Relaxed structures from a DFT study of interstitial Zn near the interface of amorphous Al2O3 on amorphous InGa3Zn2O8

They can include metastable forms and reference structures, such as a clean host or a free molecule. Learned potentials proposed many of the starting structures, and made any amorphous part.

A periodic cell (Al52Ga30In10O158Zn21, charge +2), relaxed in r2SCAN:
271
Lattice="11 0 0 0 11 0 0 0 25.3497" pbc="T T T"
Ga 8.403 3.944 0.233
O 7.87 9.291 0.238
O 0.269 9.926 0.275
In 2.463 4.037 0.44
Zn 3.346 0.959 0.678
Ga 9.558 9.062 0.89
Zn 5.296 10.066 0.857
Zn 8.07 0.858 1.035
Ga 5.446 4.914 1.009
O 3.749 5.607 0.996
Ga 3.469 7.483 1.003
O 5.509 8.013 1.071
O 1.545 7.785 1.168
O 5.744 3.046 1.251
O 9.008 5.373 1.268
In 0.005 6.236 1.268
O 8.966 2.695 1.536
O 2.948 2.48 1.746
Zn 10.968 2.875 1.714
O 3.438 10.242 1.684
O 0.382 0.989 1.76
Zn 1.484 9.743 1.86
O 6.367 0.278 2.054
O 9.047 10.579 2.158
O 0.825 4.486 2.297
O 9.872 7.8 2.323
Ga 5.952 1.961 2.698
O 5.935 5.569 2.68
Zn 8.326 6.354 2.857
O 3.762 7.881 2.85
Ga 10.368 0.363 3.223
Ga 5.574 7.41 3.152
Zn 8.743 3.53 3.295
O 7.315 7.917 3.294
Ga 2.803 2.057 3.522
Ga 3.773 9.829 3.516
In 7.376 9.943 3.476
O 0.444 9.814 3.584
O 0.989 6.728 3.844
O 7.324 2.279 3.851
O 4.639 2.494 3.917
O 2.755 0.332 4.036
Zn 4.861 4.646 4
Ga 10.74 8.067 3.953
Ga 1.278 4.833 4.082
O 10.007 1.888 4.255
O 8.701 5.106 4.306
O 5.439 9.79 4.288
Zn 2.811 7.145 4.48
O 1.704 2.958 4.606
O 3.118 5.185 4.679
O 8.73 10.663 4.919
O 5.106 7.223 5.059
O 2.988 8.966 5.126
Zn 1.601 10.349 5.192
Ga 8.306 1.478 5.251
Ga 5.459 2.406 5.648
O 5.935 4.205 5.61
O 10.035 7.977 5.611
O 0.518 4.73 5.818
Zn 10.699 2.937 5.877
Ga 4.757 8.878 5.967
O 6.656 1.113 6.138
In 7.82 4.961 6.248
Zn 4.801 5.948 6.417
O 8.769 2.822 6.512
In 2.421 3.904 6.57
Zn 10.753 6.34 6.624
In 9.087 9.506 6.697
O 0.51 10.308 6.705
O 3.996 2.442 6.755
O 4.586 10.479 6.958
O 7.02 9.109 7.08
O 0.944 2.484 7.446
O 1.391 7.068 7.398
O 9.211 5.712 7.503
Ga 6.358 10.791 7.519
O 6.324 6.013 7.611
O 3.662 5.123 7.735
Zn 1.458 0.602 7.782
O 4.257 8.051 7.76
Ga 0.86 8.739 7.76
O 8.701 0.163 8.112
O 10.116 8.79 8.443
Ga 4.411 1.933 8.472
In 8.032 2.23 8.513
Ga 3.865 9.804 8.607
O 6.11 1.242 8.719
Zn 2.891 6.732 8.716
In 6.196 7.812 8.767
O 3.133 0.722 8.869
Ga 5.437 4.84 8.928
O 2.043 9.513 8.88
O 7.124 4.027 9.051
Ga 0.364 2.752 9.224
Zn 8.774 5.146 9.285
O 9.645 3.229 9.544
O 5.574 9.786 9.489
O 0.231 0.859 9.658
O 4.479 3.322 9.659
O 1.611 3.974 9.811
Ga 9.556 10.942 9.803
O 4.868 6.319 9.947
Ga 9.52 7.905 9.932
O 7.793 7.315 9.964
Zn 1.91 0.03 10.351
O 10.069 6.231 10.395
Zn 6.293 0.291 10.576
O 8.205 1.039 10.568
O 2.101 6.941 10.597
Ga 3.068 3.358 10.828
O 9.806 9.483 10.976
In 0.759 5.407 11.203
O 3.037 9.803 11.284
O 2.429 1.745 11.472
In 9.163 2.613 11.691
Zn 7.867 6.318 11.744
Ga 4.457 6.367 11.758
Ga 2.212 8.304 11.872
O 3.533 4.686 12.036
O 5.306 1.05 12.052
O 0.013 3.538 12.058
O 8.201 4.465 12.135
O 6.097 6.911 12.4
Zn 3.674 0.171 12.509
O 10.285 1.05 12.798
Ga 1.06 1.55 12.761
Ga 9.872 9.124 12.841
O 3.506 7.478 12.953
O 8.522 7.851 12.955
O 0.649 8.346 12.979
O 0.682 5.657 13.301
Ga 6.186 1.879 13.401
O 1.965 0.051 13.463
Ga 6.759 8.251 13.527
O 8.033 2.119 13.62
O 5.989 3.689 13.673
Al 0.166 4.072 13.836
Zn 4.105 4.135 13.761
Al 7.833 4.099 13.828
O 6.577 10.045 13.76
O 1.375 2.784 14.032
Al 0.734 7.086 14.271
O 9.727 10.03 14.437
Ga 9.455 0.945 14.572
O 9.548 4.033 14.587
O 7.514 5.612 14.795
Al 3.765 7.511 14.782
O 4.216 5.715 15.002
O 5.527 1.369 15.11
O 5.783 7.623 15.079
O 3.4 9.311 15.074
Al 2.029 10.478 15.102
O 2.122 6.838 15.275
O 10.364 7.293 15.328
Al 6.494 10.853 15.296
O 3.317 3.44 15.508
Al 5.889 5.795 15.612
Al 8.806 6.5 15.713
Al 1.523 2.514 15.803
Al 2.555 5.151 15.849
O 8.085 0.38 15.903
O 10.573 1.906 15.886
O 0.851 4.302 15.87
Al 9.98 9.003 15.941
O 2.339 0.945 16.03
O 0.723 9.657 16.023
O 8.293 8.219 16.077
Al 4.829 2.711 16.152
Al 9.877 3.582 16.368
O 5.858 4.136 16.476
O 5.777 9.826 16.515
Al 6.615 8.221 16.713
Al 4.109 9.37 16.709
O 9.06 5.202 16.939
O 8.17 2.894 16.95
O 4.139 7.666 17.037
O 6.737 6.378 17.178
Al 7.378 4.44 17.353
Al 8.058 1.232 17.455
O 2.666 5.31 17.601
O 4.394 1.97 17.656
Al 1.226 9.627 17.746
O 2.988 10.204 17.669
O 1.641 2.571 17.758
Al 2.773 1.036 17.889
Al 2.965 6.979 18.15
O 10.272 9.121 18.087
O 10.422 3.483 18.19
O 1.501 7.967 18.237
O 6.626 0.667 18.335
Al 1.308 4.336 18.345
O 6.931 8.562 18.441
O 9.439 0.814 18.487
Al 0.012 1.805 18.506
O 0.99 0.211 18.567
O 0.243 5.732 18.646
Al 9.564 5.067 18.927
Al 7.347 6.861 18.902
Al 10.85 7.454 18.936
O 7.59 4.785 19.091
O 9.092 6.877 19.064
Al 5.209 1.606 19.206
Al 6.469 10.101 19.319
Al 9.516 10.23 19.328
O 3.48 0.97 19.663
O 4.86 9.36 19.721
O 3.577 6.783 19.785
O 2.036 4.223 20.079
O 6.093 6.481 20.12
O 0.564 1.9 20.227
O 5.99 2.971 20.188
O 8.013 10.027 20.233
Al 1.06 0.145 20.446
Al 6.283 4.747 20.537
O 5.796 0.501 20.617
O 2.213 9.746 20.614
Al 3.87 10.514 20.643
O 9.845 4.719 20.664
O 0.26 7.539 20.668
Al 5.003 7.831 20.663
O 10.509 10.321 20.752
Al 3.038 5.502 20.853
Al 1.387 3.027 21.235
Al 6.665 1.838 21.46
Al 0.109 5.856 21.472
Al 1.809 8.143 21.531
O 4.481 4.712 21.584
O 6.29 8.524 21.813
O 1.848 6.243 21.913
O 3.685 8.091 21.925
Al 7.671 9.543 21.905
O 8.311 2.405 21.985
O 7.241 4.91 22.108
Al 8.969 4.264 22.158
O 1.053 0.409 22.253
O 2.761 2.45 22.281
O 0.464 3.948 22.384
O 3.971 10.921 22.468
Al 10.694 10.172 22.562
Al 4.204 3.366 22.703
O 9.883 6.033 22.746
O 9.177 9.055 22.728
O 7.217 0.138 22.794
O 5.633 2.287 22.885
Al 2.526 0.807 23.01
O 0.895 8.84 23.024
Al 5.478 0.016 23.428
Al 8.505 1.36 23.435
Al 6.694 5.796 23.546
Al 4.349 8.138 23.512
Al 9.394 7.475 23.554
O 10.005 0.508 23.886
O 9.312 3.821 23.962
O 5.346 6.785 24.003
Al 0.083 4.002 24.058
O 7.8 7.026 24.159
O 5.501 9.389 24.209
O 4.14 3.515 24.48
O 3 8.221 24.65
O 2.089 0.576 24.667
O 7.546 1.934 24.831
Al 5.755 2.531 24.806
Al 1.144 8.446 24.77
O 6.671 4.566 24.912
O 5.054 0.847 24.971
O 0.954 5.229 24.971
O 10.405 7.695 24.991
Al 6.649 8.142 24.988
O 0.537 2.639 25.104
Al 0.385 0.776 25.209

A periodic cell (Al52Ga30In10O158Zn21, charge +2), relaxed in HSE06:
271
Lattice="11 0 0 0 11 0 0 0 25.3497" pbc="T T T"
Ga 8.416 3.969 0.213
O 7.88 9.286 0.23
O 0.273 9.922 0.256
In 2.492 4.042 0.389
Zn 3.336 0.971 0.666
Zn 5.304 10.079 0.83
Ga 9.565 9.058 0.876
Zn 8.077 0.871 1.026
Ga 5.461 4.921 0.993
O 3.766 5.609 0.951
Ga 3.493 7.485 0.967
O 5.515 8.028 1.04
O 1.56 7.774 1.142
O 5.737 3.052 1.231
O 9.02 5.388 1.253
In 0.013 6.239 1.256
O 8.97 2.717 1.512
O 0.376 1.002 1.716
O 2.929 2.504 1.727
Zn 10.986 2.893 1.654
O 3.442 10.259 1.676
Zn 1.493 9.732 1.831
O 6.372 0.288 2.055
O 9.047 10.584 2.154
O 0.793 4.503 2.309
O 9.889 7.809 2.316
Ga 5.963 1.975 2.682
O 5.926 5.585 2.659
Zn 8.338 6.372 2.845
O 3.778 7.894 2.812
Ga 5.579 7.425 3.132
Ga 10.382 0.384 3.177
Zn 8.75 3.54 3.277
O 7.313 7.936 3.268
Ga 2.812 2.078 3.507
Ga 3.786 9.856 3.497
In 7.378 9.952 3.468
O 0.447 9.836 3.562
O 7.332 2.291 3.831
O 0.982 6.742 3.85
O 4.649 2.51 3.897
Ga 10.747 8.091 3.946
O 2.769 0.354 4.022
Zn 4.864 4.673 3.992
Ga 1.276 4.843 4.077
O 10.014 1.872 4.248
O 8.683 5.115 4.291
O 5.441 9.782 4.278
Zn 2.818 7.148 4.412
O 1.722 2.972 4.604
O 3.115 5.194 4.661
O 8.688 10.665 4.936
O 5.095 7.223 5.037
O 2.981 8.971 5.078
Ga 8.308 1.486 5.228
Zn 1.603 10.355 5.165
Ga 5.45 2.434 5.631
O 5.937 4.222 5.598
O 10.054 8.024 5.609
O 0.529 4.737 5.812
Zn 10.695 2.951 5.886
Ga 4.708 8.865 5.939
O 6.644 1.141 6.111
In 7.819 4.96 6.226
Zn 4.808 5.969 6.427
O 8.761 2.826 6.489
In 2.425 3.907 6.554
Zn 10.761 6.361 6.61
In 9.109 9.538 6.707
O 0.572 10.319 6.721
O 4.008 2.453 6.757
O 4.579 10.46 6.942
O 7.069 9.147 7.145
O 1.366 7.087 7.446
Ga 6.34 10.81 7.442
O 0.949 2.514 7.46
O 9.208 5.71 7.463
O 6.33 6.02 7.614
O 3.655 5.121 7.721
O 4.271 8.044 7.727
Zn 1.464 0.638 7.797
Ga 0.874 8.766 7.795
O 8.792 0.216 8.096
Ga 4.428 1.931 8.468
In 8.044 2.22 8.495
O 10.123 8.831 8.462
Ga 3.877 9.793 8.601
O 6.122 1.206 8.698
Zn 2.893 6.729 8.711
In 6.2 7.82 8.767
O 3.15 0.722 8.866
Ga 5.446 4.843 8.922
O 2.078 9.494 8.921
O 7.123 4.008 9.017
Ga 0.368 2.765 9.245
Zn 8.785 5.143 9.245
O 9.639 3.219 9.528
O 5.529 9.744 9.531
O 4.483 3.319 9.649
O 0.263 0.872 9.672
O 1.621 3.979 9.83
Ga 9.592 10.945 9.793
O 4.873 6.316 9.941
Ga 9.51 7.916 9.931
O 7.797 7.298 9.954
Zn 1.952 0.052 10.37
O 10.086 6.244 10.356
Zn 6.295 0.262 10.569
O 8.221 1.019 10.561
O 2.137 6.933 10.631
Ga 3.084 3.365 10.835
O 9.801 9.484 10.985
In 0.761 5.433 11.172
O 3.007 9.812 11.353
O 2.439 1.772 11.519
In 9.14 2.591 11.678
Zn 7.849 6.312 11.752
Ga 4.448 6.372 11.752
Ga 2.219 8.295 11.911
O 10.986 3.543 11.975
O 3.567 4.68 12.04
O 5.332 1.031 12.067
O 8.222 4.456 12.156
O 6.086 6.917 12.398
Zn 3.702 0.153 12.553
O 10.313 1.102 12.835
Ga 1.096 1.565 12.827
Ga 9.869 9.098 12.848
O 3.51 7.462 12.98
O 8.508 7.849 12.951
O 0.645 8.322 12.995
O 0.633 5.643 13.282
Ga 6.2 1.866 13.417
O 1.99 0.089 13.521
Ga 6.751 8.242 13.537
O 8.044 2.112 13.621
O 6.008 3.673 13.685
Al 0.065 4.054 13.69
Al 7.837 4.085 13.842
Zn 4.135 4.151 13.773
O 6.568 10.032 13.781
O 1.298 2.864 14.08
Al 0.722 7.052 14.278
O 9.735 10.024 14.431
Ga 9.463 0.943 14.585
O 9.564 4.03 14.607
O 7.524 5.598 14.807
Al 3.76 7.489 14.816
O 4.233 5.705 15.029
O 5.533 1.359 15.117
O 5.796 7.609 15.091
O 3.39 9.294 15.082
Al 2.031 10.474 15.144
O 2.114 6.778 15.265
O 10.355 7.277 15.33
Al 6.498 10.842 15.312
O 3.322 3.428 15.5
Al 5.904 5.784 15.628
Al 8.798 6.489 15.743
Al 1.483 2.512 15.849
O 8.09 0.372 15.905
O 10.568 1.898 15.9
Al 2.587 5.123 15.889
Al 9.983 8.99 15.932
O 2.325 0.954 16.046
O 0.715 9.646 16.036
O 0.892 4.276 16.142
O 8.301 8.214 16.087
Al 4.828 2.701 16.162
Al 9.891 3.568 16.398
O 5.865 4.122 16.485
O 5.776 9.812 16.522
Al 6.622 8.211 16.718
Al 4.107 9.361 16.711
O 9.059 5.181 16.95
O 8.173 2.876 16.952
O 4.123 7.656 17.016
O 6.752 6.369 17.178
Al 7.386 4.417 17.36
Al 8.069 1.217 17.461
O 2.725 5.309 17.63
O 4.395 1.954 17.661
O 2.971 10.194 17.65
O 1.633 2.517 17.811
Al 1.213 9.608 17.761
Al 2.77 1.023 17.905
O 10.277 9.096 18.097
O 10.395 3.452 18.224
Al 1.274 4.335 18.221
Al 2.972 6.976 18.158
O 1.504 7.951 18.244
O 6.633 0.649 18.332
O 6.924 8.54 18.445
O 9.443 0.793 18.492
Al 0.015 1.79 18.544
O 0.979 0.178 18.595
O 0.227 5.721 18.617
Al 9.565 5.052 18.938
Al 7.349 6.841 18.908
Al 10.849 7.431 18.94
O 7.582 4.772 19.094
O 9.089 6.859 19.073
Al 5.215 1.579 19.205
Al 6.473 10.086 19.321
Al 9.527 10.212 19.329
O 3.496 0.939 19.659
O 4.861 9.35 19.71
O 3.588 6.79 19.788
O 2.011 4.231 20.042
O 6.095 6.467 20.124
O 5.997 2.948 20.186
O 8.021 10.007 20.223
O 0.56 1.868 20.261
Al 1.052 0.116 20.462
Al 6.272 4.73 20.534
O 5.813 0.481 20.611
O 2.21 9.726 20.616
Al 3.863 10.484 20.642
O 9.842 4.712 20.672
O 0.27 7.503 20.667
Al 5.008 7.822 20.656
Al 3.033 5.482 20.815
O 10.504 10.295 20.761
Al 1.396 3.038 21.2
Al 6.679 1.817 21.447
O 4.478 4.681 21.548
Al 0.132 5.822 21.476
Al 1.816 8.117 21.524
O 6.292 8.524 21.8
O 1.874 6.232 21.903
O 3.693 8.102 21.916
Al 7.673 9.539 21.896
O 8.309 2.408 21.98
O 7.231 4.905 22.108
Al 8.955 4.264 22.152
O 1.051 0.366 22.266
O 2.756 2.434 22.255
O 0.499 3.967 22.366
O 3.97 10.917 22.456
Al 10.692 10.145 22.562
Al 4.209 3.337 22.666
O 9.174 9.045 22.726
O 7.229 0.141 22.774
O 9.904 6.017 22.754
O 5.628 2.244 22.87
Al 2.524 0.798 22.993
O 0.885 8.805 23.016
Al 5.483 0.048 23.403
Al 8.507 1.363 23.424
Al 6.699 5.81 23.535
Al 9.41 7.467 23.543
Al 4.367 8.167 23.492
O 9.998 0.504 23.881
O 9.319 3.812 23.945
Al 0.089 4.01 24.031
O 5.362 6.811 23.987
O 7.81 7.031 24.14
O 5.519 9.414 24.184
O 4.152 3.507 24.441
O 3.015 8.238 24.633
O 2.092 0.582 24.651
O 7.54 1.932 24.814
Al 5.756 2.523 24.792
Al 1.152 8.438 24.757
O 6.683 4.585 24.906
O 5.051 0.849 24.964
O 0.96 5.213 24.975
O 10.411 7.691 24.987
Al 6.658 8.154 24.96
O 0.545 2.64 25.062
Al 0.386 0.777 25.174
